DFT results

Calculations on a Cu6Zn(11-20) slab [R-3m, no. 166] (6.4 Å thick film) with PBEsol yield a work function of 4.50 eV.
Calculations on a Fe(111) slab [Fm-3m, no. 225] (9.8 Å thick film) with r2SCAN (remark: doubtful) yield a work function of 5.22 eV. Experimentally, Fe (bcc, Im-3m) has a work function of 4.81 eV (single crystal, (111) face, photoemission).
Calculations on an YB4(100) slab [P4/mbm, no. 127] (7.1 Å thick film) with PBE yield a work function of 3.65 eV. Experimentally, YB4 (phase not stated) has a work function of 3.2 eV (1530 to 1890 K, Richardson value, powder cathode on Ta after conditioning, thermionic emission).
With PBEsol, we obtain for the (010) surface of CoNiAl5 [Cm] (7.0 Å film) a work function of 4.30 eV.